HSE06-D3(BJ)//r²SCAN+rVV10 predicts that the reaction N-H* + MoO2Cl2 → N-MoO2Cl* + HCl at a full inhibitor layer of aniline (bound by aniline + NH2* → C6H6N* + NH3; 3.8 per nm²), less one molecule per cell, on aminated (001) surface of monoclinic HfO2 with bridging NH2 and OH densities of 3.8 and 3.8 nm⁻², respectively (1.06 nm² supercell) (remark: not checked against measurements; the slab has a lower form) has a reaction energy (from the separated reactants to the adsorbed products) of -1.18 eV and a reaction energy (from the separated reactants to the separated products) of -0.55 eV.